First-principles data

| compound | case | functional | remark | result |
|---|---|---|---|---|
| polar o-ZrO2 co-doped on the cation sublattice with Si (3.12%) and Sn (3.12%) | stress-free, Zr30SiSnO64 SQS supercell, one configuration | r²SCAN+rVV10 | - | mean Bader charge of Si 3.29 e; mean Bader charge of Zr 2.69 e; mean Bader charge of Sn 2.60 e; mean Bader charge of O -1.35 e |
| polar o-ZrO2 co-doped on the cation sublattice with Si (3.12%) and Ti (3.12%) | stress-free, Zr30SiTiO64 SQS supercell, one configuration | r²SCAN+rVV10 | the polar phase is strongly distorted | mean Bader charge of Si 3.30 e; mean Bader charge of Zr 2.69 e; mean Bader charge of Ti 2.36 e; mean Bader charge of O -1.35 e |